Computed values

Calculations on PtNiGeSi (Pm, no. 6) (under biaxial strain of +3% in the (001) plane) with DFT (PBE) yield a length of lattice vector a of 5.643 Å, a cell length b of 3.658 Å, a lattice constant c of 5.812 Å, a density of 9.813 g/cm³, an average nearest-neighbour interatomic distance of 2.393 Å and a shortest Pt–neighbor distance in the first coordination shell of 2.449 Å.